ωB97X-D3(BJ) run on gaseous SeEt2⁺, doublet, cation of: diethylselenium finished: central atom–ligand distance d(Se–C) = 1.927 angstrom, angle subtended at Se by two C atoms = 100 deg
ωB97X-D3(BJ) run on gaseous Se(vinyl)⁻, singlet, anion of: vinylselenium finished: central atom–ligand distance d(Se–C) = 1.885 angstrom